amorphous Si2N2O with 1.7 NH2, 3.4 OH and 3.4 NH per nm², reaction NH2* + H2O → OH* + NH3 (surface group's replacement), 1.18 nm² cell by r²SCAN+rVV10 (remark: one patch of a glass that a learned potential made) -> H-N distance at the transition state (a bond that the reaction forms) 1.25 Å, Si-O distance at the transition state (a bond that the reaction forms) 2.12 Å, O-H distance at the transition state (a bond that the reaction breaks) 1.27 Å, Si-N distance at the transition state (a bond that the reaction breaks) 1.82 Å, lower bound on the transition state's imaginary frequency 1057 cm-1